Calculated properties

cubic caesium peroxide (Fm-3m) (at 1 GPa) was studied in r²SCAN (remark: doubtful: it includes the strain energy of another functional's geometry), where its enthalpy relative to the Immm phase equals 645.8 meV per atom.